First-principles data

Calculations on hexagonal Cu1 Ge1 H2 Tb1 in P63/mmc with r2SCAN yield an E_f of -0.51 eV/atom.
With r2SCAN, we obtain for hexagonal calcium tin oxide Ca3SnO2 in P63/mmc an E_f of -2.27 eV/atom.